1. Zr2Rh2BiSb (space group R3m), Se substituting for Bi, 1 in 4: MACE-MPA-0 (machine-learned potential) substitution energy 0.3 eV
2. Zn2SSe (space group P-4m2), Cl substituting for S, 1 in 8: PBE (remark: doubtful) substitution energy 1.3 eV